At the DFT (PBEsol) level, wurtzite ZnO with Ca on 25% of the cation sites ((0001) film at +2% biaxial strain, one quasi-random Zn36Ca12O48 cell, uniform polarization reversal through the layered hexagonal structure) (remark: the same calculation in r2SCAN+rVV10 missed its lab check; real films switch at far lower fields) shows an intrinsic coercive field from the maximum slope of the switching path, forward of 14.4 MV/cm and a backward intrinsic coercive field (maximum-slope estimate from the switching path) of 13.9 MV/cm.